Calculated properties

BaB4O7 (space group Pnma) by DFT-r2SCAN → phonon free energy at 50 K 117 meV per atom, phonon free energy at 100 K 116 meV per atom, phonon free energy at 200 K 112 meV per atom, phonon free energy at 298 K 103 meV per atom, phonon free energy at 600 K 51 meV per atom, phonon free energy at 1000 K -67 meV per atom
hexagonal FePd5 (space group #189) by DFT-r2SCAN → phonon free energy at 50 K 26 meV per atom, phonon free energy at 100 K 22 meV per atom, phonon free energy at 200 K 2 meV per atom, phonon free energy at 298 K -31 meV per atom, phonon free energy at 600 K -173 meV per atom, phonon free energy at 1000 K -421 meV per atom
orthorhombic manganese tetraboride (space group #58) by DFT-r2SCAN → phonon free energy at 50 K 108 meV per atom, phonon free energy at 100 K 108 meV per atom, phonon free energy at 200 K 105 meV per atom, phonon free energy at 298 K 99 meV per atom, phonon free energy at 600 K 53 meV per atom, phonon free energy at 1000 K -58 meV per atom
orthorhombic ZnGaAlO4 (space group #74) by DFT-r2SCAN → phonon free energy at 50 K 76 meV per atom, phonon free energy at 100 K 76 meV per atom, phonon free energy at 200 K 70 meV per atom, phonon free energy at 298 K 57 meV per atom, phonon free energy at 600 K -14 meV per atom, phonon free energy at 1000 K -164 meV per atom
cubanite (CuFe2S3) by DFT-r2SCAN → phonon free energy at 50 K 40 meV per atom, phonon free energy at 100 K 37 meV per atom, phonon free energy at 200 K 21 meV per atom, phonon free energy at 298 K -4 meV per atom, phonon free energy at 600 K -124 meV per atom, phonon free energy at 1000 K -341 meV per atom
rhombohedral Sc2CuAl3 (space group #166) by DFT-r2SCAN → phonon free energy at 50 K 41 meV per atom, phonon free energy at 100 K 39 meV per atom, phonon free energy at 200 K 26 meV per atom, phonon free energy at 298 K 3 meV per atom, phonon free energy at 600 K -108 meV per atom, phonon free energy at 1000 K -314 meV per atom
monoclinic SrGeMoO5 (space group #15) by r2SCAN+U → phonon free energy at 50 K 66 meV per atom, phonon free energy at 100 K 65 meV per atom, phonon free energy at 200 K 55 meV per atom, phonon free energy at 298 K 38 meV per atom, phonon free energy at 600 K -50 meV per atom, phonon free energy at 1000 K -223 meV per atom
monoclinic potassium dibromotetranitroplatinate(IV) (space group #14) by DFT-r2SCAN → phonon free energy at 50 K 82 meV per atom, phonon free energy at 100 K 79 meV per atom, phonon free energy at 200 K 63 meV per atom, phonon free energy at 298 K 40 meV per atom, phonon free energy at 600 K -65 meV per atom, phonon free energy at 1000 K -255 meV per atom
orthorhombic CsHBrCl (space group #46) by r2SCAN+rVV10 → phonon free energy at 50 K 52 meV per atom, phonon free energy at 100 K 43 meV per atom, phonon free energy at 200 K 15 meV per atom, phonon free energy at 298 K -23 meV per atom, phonon free energy at 600 K -177 meV per atom, phonon free energy at 1000 K -435 meV per atom
tetragonal CuGaGeTe4 (space group #82) by r2SCAN+rVV10 → phonon free energy at 50 K 23 meV per atom, phonon free energy at 100 K 16 meV per atom, phonon free energy at 200 K -10 meV per atom, phonon free energy at 298 K -47 meV per atom, phonon free energy at 600 K -206 meV per atom, phonon free energy at 1000 K -476 meV per atom
Na2PdSe2 (space group Cmc21) by DFT-r2SCAN → phonon free energy at 50 K 25 meV per atom, phonon free energy at 100 K 20 meV per atom, phonon free energy at 200 K -2 meV per atom, phonon free energy at 298 K -36 meV per atom, phonon free energy at 600 K -184 meV per atom, phonon free energy at 1000 K -439 meV per atom
PbBiVO5 (space group P-1) by DFT-r2SCAN → phonon free energy at 50 K 57 meV per atom, phonon free energy at 100 K 53 meV per atom, phonon free energy at 200 K 37 meV per atom, phonon free energy at 298 K 13 meV per atom, phonon free energy at 600 K -100 meV per atom, phonon free energy at 1000 K -305 meV per atom